Calculated properties

We ran r²SCAN shifted to the HSE06 gap on Sr2PbO4-type Cd₂SnO₄ and found that its computed energy difference ΔE (absorption onset minus band gap) is 0.74 eV, its energy at which direct absorption first reaches 10 per micrometre is 3.55 eV, its absorption coefficient at 589 nm from direct transitions is 0.00 per μm and its ideal PCE at 0.5 μm absorber thickness (direct transitions only) is 6.3 %.
We ran r²SCAN+U+rVV10 shifted to the HSE06 gap on CsHgVBr₆ (cesium mercury vanadium bromide) (No. 5) and found that its computed energy difference ΔE (absorption onset minus band gap) is 0.19 eV, its energy at which direct absorption first reaches 10 per micrometre is 4.39 eV, its absorption coefficient at 589 nm from direct transitions is 0.00 per μm and its ideal PCE at 0.5 μm absorber thickness (direct transitions only) is 8.0 %.
We ran r²SCAN+rVV10 shifted to the HSE06 gap on Cs₂CeIn₂As₄ (cesium cerium indium arsenide) (No. 12) and found that its computed energy difference ΔE (absorption onset minus band gap) is 0.25 eV, its energy at which direct absorption first reaches 10 per micrometre is 1.80 eV, its absorption coefficient at 589 nm from direct transitions is 15 per μm and its ideal PCE at 0.5 μm absorber thickness (direct transitions only) is 25.4 %.
When TlLaZnSe3 (Cmcm) is calculated with r²SCAN+rVV10 shifted to the HSE06 gap, the computed energy difference ΔE (absorption onset minus band gap) is 0.10 eV, the energy at which direct absorption first reaches 10 per micrometre is 3.41 eV, the absorption coefficient at 589 nm from direct transitions is 0.00 per μm and the ideal PCE at 0.5 μm absorber thickness (direct transitions only) is 8.9 %.